Simulation summary

[r2SCAN] GaInAsSb (P3m1), ε_biax = -0.75% in the (0001) plane: V/N = 28.4 A^3/atom
[PBE] PbTi2HfO6 (P4/mmm): V/N = 11.8 A^3/atom